First-principles data

Hf₃FeRh₂ intermetallic (P4/mmm, tetragonal)
functional: LAK
mean density of states in a window of roughly ±0.2 eV centred on EF: 0.600 states/eV per atom
spin polarization near the Fermi level: 21.31 %
maximum spin magnetic moment on a single atom: 1.832 Bohr magnetons

Ti2SnN (R-3m)
functional: PET-MAD-S 1.6 (machine-learned potential)
heat of formation: -1.2 eV atom⁻¹

In1 O4 P1 (I4̄, tetragonal)
functional: revTPSS
remark: doubtful: it includes the strain energy of another functional's geometry
heat of formation: -1.9 eV atom⁻¹

lanthanum tin germanide LaSn₂Ge₂ (P3̄m1, trigonal)
functional: optB88-vdW
calculated electronic band gap: 0.0 eV

Mg1 Pb4 S2 Se3 (Immm, orthorhombic)
functional: PBEsol
K0: 57 GPa

ordered ZrS₀.₅Se₁.₅ (C2/m, monoclinic)
functional: rVV10
remark: without LO-TO splitting
highest Γ-point phonon frequency: 289 cm^-1

B4 N3 P1 (P3m1, trigonal)
functional: PET-OMat-S (machine-learned potential)
heat of formation: -0.7 eV atom⁻¹

Ag1 Cu1 Se4 Si1 Zn1 (I4̄, tetragonal)
functional: r²SCAN
mh* (harmonic average over directions): 0.301 m0

yttrium selenide Y₂Se₃ (C2/m, monoclinic), +3% equibiaxial strain in (001)
functional: r²SCAN
strain energy per atom: 14.16 meV/atom
mean in-plane stress (negative in compression): 2.501 GPa

tin lead oxide Sn₂PbO₆ (Cm, monoclinic)
functional: SevenNet-l3i5 (machine-learned potential)
mean atomic volume: 14 Å³ per atom

MgTiIrGa intermetallic (F4̄3m, cubic), uniaxially strained by +2% along [111]
functional: HSE06
mean atomic volume: 15 Å³ per atom

BaClBr (P4/nmm)
functional: TPSS
calculated electronic band gap: 5.1 eV

Ag2CdI4 (I-42m), -2.4% biaxial strain in the (100) plane
functional: vdW-DF-cx
strain energy per atom: 2.412 meV/atom
mean in-plane stress (negative in compression): -0.487 GPa

lanthanum silver copper silicide La₂AgCuSi₂ (P6̄m2, hexagonal)
functional: r²SCAN
heat of formation: -0.6 eV atom⁻¹

Bi1 Ca2 Rb2 Sb1 (P4mm, tetragonal), uniaxially strained by +3% along [100]
functional: r²SCAN
lattice parameter c: 8.459 angstrom
mass density: 3.761 g/cm³
avg. NN distance rNN: 3.371 angstrom
shortest Rb–X distance (X in the first shell): 3.742 angstrom
longest Rb bond length in the first coordination shell: 4.717 angstrom
mean transverse strain ε_trans: -0.585 %

rubidium calcium iridium hydride RbCaIrH₆ (F4̄3m, cubic)
functional: PBEsol
heat of formation: -0.5 eV atom⁻¹

NiAs-type CrS, lattice parameters set to NbS values
functional: BLYP
remark: without LO-TO splitting
highest Γ-point phonon frequency: 231 cm^-1

Sc₂Ru₃Sn intermetallic (Cmmm, orthorhombic)
functional: HSE12s
remark: without LO-TO splitting
highest Γ-point phonon frequency: 280 cm^-1

mercury scandium selenide HgSc₂Se₄ (P4̄2m, tetragonal)
functional: HSE06
calculated electronic band gap: 1.9 eV

GdPd2In (Immm)
functional: MVS
mean density of states in a window of roughly ±0.4 eV centred on EF: 0.554 states/eV per atom
spin polarization near the Fermi level: 1.83 %
maximum spin magnetic moment on a single atom: 6.851 Bohr magnetons

PtAg₂CuAl₄ intermetallic (P3m1, trigonal)
functional: PBEsol
mean atomic volume: 16 Å³ per atom

PtFe₃ intermetallic (R3̄m, rhombohedral)
functional: PET-OMat-S (machine-learned potential)
remark: without LO-TO splitting
highest Γ-point phonon frequency: 254 cm^-1

indium aluminum phosphide InAl₂P₃ (I4̄m2, tetragonal), uniaxially strained by +1% along [001]
functional: LDA
mean atomic volume: 22 Å³ per atom

lithium silver aluminum oxide LiAg₂Al₃O₆ (C2/m, monoclinic)
functional: PBEsol
aggregate shear-wave velocity VS: 3.255 km s⁻¹
Debye temperature from elastic constants: 494.9 K